1. HfZrTaS6, ultrathin sheet, strained +3% along both in-plane axes: DFT (PBE) vacuum work function 5.18 eV
2. VTe2 (vanadium(IV) telluride), ultrathin sheet: hybrid DFT (HSE06) (remark: doubtful: this k-mesh is coarse for a metal) vacuum work function 5.28 eV
3. SnSeTe, sheet: rSCAN (remark: doubtful) vacuum work function 5.62 eV
4. HfSnS2Te2, ultrathin sheet, uniaxially strained in-plane by +3%, normal to a shortest lattice vector: DFT (PBEsol) (remark: doubtful) vacuum work function 5.45 eV
5. TiS2, sheet: DFT (PBEsol) vacuum work function 5.80 eV
6. ZrSeTe, sheet, +0.8% uniaxial strain in its plane, at right angles to a shortest lattice vector: DFT (PBEsol) vacuum work function 4.97 eV
7. HfZrSe10, ultrathin sheet, strained +1% along both in-plane axes: DFT (PBEsol) (remark: doubtful) vacuum work function 5.11 eV
8. TiSe2 (titanium(IV) selenide), ultrathin sheet: HSE03 (remark: doubtful: this k-mesh is coarse for a metal) vacuum work function 5.22 eV
9. Hf4Se3S3Te2, ultrathin sheet, in the Pt4Se3S3Te2 lattice: DFT (LDA) (remark: doubtful) vacuum work function 5.38 eV
10. PtSTe, sheet: DFT (r2SCAN) (remark: doubtful) vacuum work function 3.97 eV
11. CoCrS2Br2, ultrathin sheet: DFT (PBEsol) (remark: doubtful) vacuum work function 5.55 eV
12. Mo3WS8, ultrathin sheet: revPBE (remark: doubtful) vacuum work function 5.67 eV
13. SnTaVS6, ultrathin sheet: DFT (LDA) vacuum work function 5.71 eV
14. NbWTe4, ultrathin sheet, uniaxially strained by +1% along a shortest lattice vector: DFT (LDA) vacuum work function 5.21 eV
15. ZrSnS2Se2, sheet: DFT (LDA) (remark: doubtful) vacuum work function 6.34 eV
16. CuSnO2, ultrathin sheet: r2SCAN+D3(BJ) (remark: doubtful) vacuum work function 4.87 eV
17. GeSe2 (germanium(IV) selenide), ultrathin sheet, strained +0.8% along both in-plane axes: DFT (PBEsol) vacuum work function 5.79 eV
18. NiO (nickel monoxide), ultrathin sheet: DFT (PBE) vacuum work function 4.86 eV
19. ReSSe, ultrathin sheet: DFT (PBE) vacuum work function 4.22 eV
20. W2Sn2STe7, ultrathin sheet: rev-vdW-DF2 vacuum work function 4.86 eV
21. TiGeS2Se2, ultrathin sheet, in the SnGeS2Se2 lattice: revPBE vacuum work function 6.13 eV
22. MnOBr, ultrathin sheet: r2SCAN+rVV10 vacuum work function 6.20 eV
23. MoReS4, ultrathin sheet, strained +0.8% along both in-plane axes: LDA+SOC vacuum work function 4.76 eV
24. FeBr2 (iron dibromide), ultrathin sheet, strained +3% along both in-plane axes: DFT (LDA) vacuum work function 5.33 eV